r2SCAN meta-GGA run on Zr2MnRh in No. 65 finished: cell volume per atom = 16.8 Å³ per atom
evGW@r²SCAN run on Cd5ZnSSe5 in P3m1, -3% biaxial strain in the (0001) plane finished: computed smallest valence-to-conduction band gap at the same k-point = 1.626 eV